First-principles data

Calculations on Al1 C1 Ta1 Ti1 (No. 187) with r²SCAN yield a cell parameter a of 3.057 Å, a lattice parameter c of 13.84 Å, a ρ of 7.943 g/cm^3 and an average nearest-neighbor distance of 2.310 Å.